Computed values

According to a calculation of effective masses (r2SCAN on HSE06's structure, without spin-orbit coupling), dolomite-type SrSn(BO3)2 in R-3 has a lowest hole effective mass in any crystal direction of 2.89 m_0, a hole effective mass in the heaviest direction of 9.30 m_0, a separation ΔE between the top valence band and the next lower band at the hole band edge of 0.34 eV, a minimum energy separation to the next conduction band for states near the CBM of 2.59 eV and a closest approach in energy of the top valence band to the next lower band around the VBM of 0.08 eV.
According to a calculation of effective masses (r2SCAN on HSE06's structure, without spin-orbit coupling), rhombohedral Ba7HfSn6O21 in R-3, rhombohedral has a lowest hole effective mass in any crystal direction of 2.02 m_0, a hole effective mass in the heaviest direction of 2.04 m_0, a separation ΔE between the top valence band and the next lower band at the hole band edge of 0.00 eV, a minimum energy separation to the next conduction band for states near the CBM of 2.90 eV, a closest approach in energy of the top valence band to the next lower band around the VBM of 0.00 eV and an abs(Ec↑ − Ec↓) of 0.00 eV.